First-principles data

PBEsol on HSE06 geometries run on 4H-SiC, vanadium substitutional on Si paired with a C vacancy, 4H polytype, charge 0, spin 1/2, on the hexagonal site of C and the hexagonal site of Si, about Cs symmetry, nucleus: V with 3 C at 2.05 Å, part of the defect and with the most spin (remark: not checked against measurements) finished: quadrupole coupling constant e²qQ/h for ⁵¹V = 3.22 MHz
PBEsol on HSE06 geometries run on c-In₂O₃, vanadium substitutional on In, charge 0, spin 1, on the In site with 6 O at a mean 2.19 Å, about C2 symmetry, nucleus: V with 6 O at 2.02 to 2.15 Å, part of the defect and with the most spin (remark: not checked against measurements) finished: quadrupole coupling constant e²qQ/h for ⁵¹V = 6.42 MHz